CrNiLiO3 (C2/m, monoclinic) by r2SCAN+U => maximum local magnetic moment 2.45 μB, saturation magnetization 0.00 T, E(lowest non-FM order) − E(FM) -27 meV per magnetic atom
NaCaFeH6 (F-43m) by DFT (r2SCAN) => maximum local magnetic moment 0.83 μB, saturation magnetization 0.00 T, E(lowest non-FM order) − E(FM) -1 meV per magnetic atom
Mg2GdN2 (P-3m1, trigonal) by DFT (r2SCAN) => maximum local magnetic moment 7.18 μB, saturation magnetization 1.35 T, abs(P(EF)) 4 %, E(lowest non-FM order) − E(FM) 10 meV per magnetic atom
FeV3O8 (Cm) by r2SCAN+U => maximum local magnetic moment 3.88 μB, saturation magnetization 0.00 T, E(lowest non-FM order) − E(FM) -41 meV per magnetic atom